With transition-state theory on HSE06-D3(BJ)//r²SCAN+rVV10, we obtain for the reaction [C2H3O2]* + Mo(PhEt)2 → [C2H3O2]Mo(PhEt)* + PhEt (Mo(PhEt)2 = bis(ethylbenzene)molybdenum) at a full inhibitor layer of acetic acid (bound by AcOH + OH* → C2H3O2* + H2O; 3.4 per nm²) on OH-terminated amorphous SiO2 (4.1 OH nm⁻²) (1.45 nm² cell, gas at 10 Pa) (remark: not checked against measurements; one patch of a glass that a learned potential made; the separated products may be too high; the slab has a lower form; with estimated vibrations) a k_B T² d ln k_des/dT for the gaseous product at 250 °C of 0.46 eV and a log10[k_des(product) (s⁻¹)] at 250 °C of 11.8.